Simulation summary

compound, functional, average volume per atom [Å³/atom]
G-phase Nb6Co16Ge7, r²SCAN, 12.7